Calculated properties

With DFT-r2SCAN, we obtain for interstitial F at the C core of the basal 90° Shockley partial in SiC (P63mc) (4H polytype, Burgers vector 1/3⟨1-100⟩, line along ⟨11-20⟩, glide plane (0001), core structure: glide set, with the double-period reconstruction, one defect per 12.3 Å of line) a dNN(F), bulk, q = -1 of 1.86 angstrom and a q_Löwdin(F), bulk, defect charge -1 of -0.44 e.